Simulation summary

We ran PBEsol on Au2CuAgGe8P8 in P2 (remark: doubtful: the cell and its end members may not have kept one structure) and found that its energy of mixing from AuAgGe4P4 and AuCuGe4P4 in the P2/c structure is 1.263 meV/atom.